DFT (PBEsol) run on L12 AgPt3 (Pm-3m) (remark: doubtful) finished: mixing energy relative to Pt and Ag in the Fm-3m structure = 33.43 meV/atom